First-principles data

At the r²SCAN+rVV10 level, CdInPS(01-18) surface (R3m) shows an electron affinity Eea calculated with a semilocal XC functional of 4.55 eV and an ionization potential (semilocal DFT) of 5.69 eV. At the r²SCAN+rVV10 level, the (001) surface of Sr2MgTi3O9 (P4/mmm) (remark: a learned potential puts a cut that couldn't be used 0.33 J/m² lower; the crystal distorts in a learned potential) shows an electron affinity Eea calculated with a semilocal XC functional of 4.52 eV and an ionization potential (semilocal DFT) of 6.82 eV. According to r²SCAN+rVV10, CsRbSn₂O₃(0001) surface (R-3m) has an electron affinity Eea calculated with a semilocal XC functional of 1.28 eV and an ionization potential (semilocal DFT) of 2.45 eV. According to r²SCAN+rVV10, ScHCl₂(0001) surface (P6₃/mmc) has an electron affinity Eea calculated with a semilocal XC functional of 3.66 eV and an ionization potential (semilocal DFT) of 7.02 eV. According to DFT-r2SCAN, SrGeTeO₆(0001) surface (P312) (remark: about 2.9 eV more on a face of like energy) has an electron affinity Eea calculated with a semilocal XC functional of 0.70 eV and an ionization potential (semilocal DFT) of 4.81 eV. At the r²SCAN+rVV10 level, Bi₄GeSe₇(0001) surface (P-3m1) shows an electron affinity Eea calculated with a semilocal XC functional of 4.99 eV and an ionization potential (semilocal DFT) of 5.65 eV. At the r²SCAN+rVV10 level, CdIn₄P₄Se(01-120) surface (R3m) shows an electron affinity Eea calculated with a semilocal XC functional of 4.52 eV and an ionization potential (semilocal DFT) of 5.41 eV. According to DFT-r2SCAN, CdSiN₂(100) surface (Pna2₁) has an electron affinity Eea calculated with a semilocal XC functional of 3.53 eV and an ionization potential (semilocal DFT) of 5.51 eV. At the r²SCAN+rVV10 level, the (21-34) surface of In3GaO6 (R-3) shows an electron affinity Eea calculated with a semilocal XC functional of 4.51 eV and an ionization potential (semilocal DFT) of 6.55 eV. According to r²SCAN+rVV10, Ag₂SnTeS₂(100) surface (Cmc2₁) has an electron affinity Eea calculated with a semilocal XC functional of 4.65 eV and an ionization potential (semilocal DFT) of 5.28 eV. At the DFT-r2SCAN level, Sr₆ScGa(BO₃)₆(11-20) surface (R-3) (remark: about 2.2 eV more on a face of like energy) shows an electron affinity Eea calculated with a semilocal XC functional of -1.04 eV and an ionization potential (semilocal DFT) of 4.31 eV. At the r²SCAN+rVV10 level, KZnSb(0001) surface (P6₃/mmc) (remark: about 2.4 eV more on a face of like energy) shows an electron affinity Eea calculated with a semilocal XC functional of 0.42 eV and an ionization potential (semilocal DFT) of 1.50 eV.